Calculated properties

Q: What does r²SCAN+D4 give for rhombohedral Ge$_3$Te$_4$ (space group R$\bar{3}$m, #166)?
A: The enthalpy of formation is 0.0 eV atom⁻¹.

Q: What does DFT-r2SCAN give for rhombohedral Bi$_3$O$_6$Y (space group R$\bar{3}$, #148)?
A: The enthalpy of formation is -1.9 eV atom⁻¹.

Task: estimate the DFT-r2SCAN result for tetragonal Al$_2$Ba$_2$F$_{11}$K (space group I4/mmm, #139).
Answer: enthalpy of formation -4.0 eV atom⁻¹

Q: What does DFT-r2SCAN give for Ta2VC2 (space group R-3m)?
A: The enthalpy of formation is -0.6 eV atom⁻¹.

Task: estimate the DFT-r2SCAN result for orthorhombic Ni$_5$SbZn$_2$ (space group Cmmm, #65).
Answer: enthalpy of formation -0.1 eV atom⁻¹

Q: What does DFT-r2SCAN give for tetragonal AlOSr$_3$ (space group P4/mmm, #123)?
A: The enthalpy of formation is -1.3 eV atom⁻¹.

Task: estimate the r²SCAN+rVV10 result for PbSnTeSe (space group R3m).
Answer: enthalpy of formation -0.5 eV atom⁻¹

Task: estimate the DFT-HSE06 result for perovskite praseodymium gallate.
Answer: enthalpy of formation -2.7 eV atom⁻¹

Task: estimate the r²SCAN+rVV10 result for tetragonal BaBiFMg (space group P4/nmm, #129).
Answer: enthalpy of formation -2.1 eV atom⁻¹

Task: estimate the r²SCAN+U result for hexagonal GaO$_3$V (space group P6$_3$/mmc, #194).
Answer: enthalpy of formation -2.3 eV atom⁻¹

Q: What does DFT-r2SCAN give for tetragonal GeMoSi (space group I4mm, #107)?
A: The enthalpy of formation is -0.3 eV atom⁻¹.

Q: What does DFT-r2SCAN give for Nd2ZnPtO6 (space group P21/c)?
A: The enthalpy of formation is -2.4 eV atom⁻¹.

Task: estimate the DFT-r2SCAN result for orthorhombic GeHfRh (space group Pnma, #62).
Answer: enthalpy of formation -0.9 eV atom⁻¹

Task: estimate the DFT-r2SCAN result for tetragonal Fe$_2$Pd$_5$ (space group I4/mmm, #139).
Answer: enthalpy of formation -0.1 eV atom⁻¹

Task: estimate the DFT-r2SCAN result for Co2Si3 (space group P63/mmc) (no spin).
Answer: enthalpy of formation -0.3 eV atom⁻¹

Q: What does r²SCAN+rVV10 give for KIn2Bi2 (space group P-6m2)?
A: The enthalpy of formation is -0.2 eV atom⁻¹.

Q: What does r²SCAN+rVV10 give for orthorhombic AlO$_5$Ti$_2$ (space group Cmcm, #63)?
A: The enthalpy of formation is -3.3 eV atom⁻¹.

Q: What does r²SCAN+U give for triclinic F$_{48}$GeMn$_{23}$ (space group P1, #1)?
A: The enthalpy of formation is -2.9 eV atom⁻¹.

Task: estimate the DFT-r2SCAN result for Ba2Zr3RuF20 (space group P1).
Answer: enthalpy of formation -3.7 eV atom⁻¹

Q: What does DFT-r2SCAN give for LiAl3As2Te2 (space group P-4m2)?
A: The enthalpy of formation is -0.7 eV atom⁻¹.

Task: estimate the DFT-r2SCAN result for orthorhombic IrMg$_2$O$_4$ (space group C222$_1$, #20).
Answer: enthalpy of formation -2.0 eV atom⁻¹

Task: estimate the DFT-r2SCAN result for LaRu4Ge6 (space group I-42m).
Answer: enthalpy of formation -0.4 eV atom⁻¹

Task: estimate the HSEsol result for rhombohedral Cu$_6$S$_{42}$Si$_5$TiY$_{18}$ (space group R3, #146).
Answer: enthalpy of formation -1.8 eV atom⁻¹

Task: estimate the r²SCAN+rVV10 result for monoclinic Ba(SCN)$_2$ (barium thiocyanate) (space group C2/c, #15).
Answer: enthalpy of formation -0.6 eV atom⁻¹